Simulation summary

H2 on C2H5/Ru(0001) at a precoverage of 5.9 C2H5/nm², supercell area of 1.02 nm²
functional: rev-vdW-DF2
remark: a rough estimate, and no saddle
E_barrier for adlayer penetration, from the gas phase: 0.26 eV